We ran r2SCAN+rVV10 on BaP3 (P21/c, no. 14) and found that its ΔE(VB1–VB2) is 0.00 eV.
We ran r²SCAN on brookite TiO2 (Pbca, no. 61) and found that its ΔE(VB1–VB2) is 0.08 eV.
When Li3Rh2IrO6 (C2/m, no. 12) is calculated with r²SCAN, the ΔE(VB1–VB2) is 0.08 eV.
We ran r²SCAN on Rb3BiPa2O9 (P-3m1) and found that its ΔE(VB1–VB2) is 0.00 eV.